Compound  Space group  Case  Theory  Remark  Isotropic part of the ¹⁷O hyperfine tensor [MHz]  ¹⁷O anisotropic hfi parameter (A∥ − a)/2 [MHz]  Oxygen-17 quadrupole coupling constant (QCC) [MHz]  Nuclear quadrupole coupling asymmetry η  Voronoi atomic spin population ρ [electrons]
Si2N2O  Cmc21  O on N's site, charge 0, spin 1/2, about C1 symmetry, nucleus: O with 2 Si at 1.62 Å, 3.78 Å from the atom with the most spin  HSE06  this charge is never the stable one  -2.65  -0.20  -5.25  0.06  0.002